Calculated properties

Cd5 S5 Se1 Zn1 [No. 156], at 1.5 GPa | GGA-PBE | theoretical minimum vertical band gap: 0.752 eV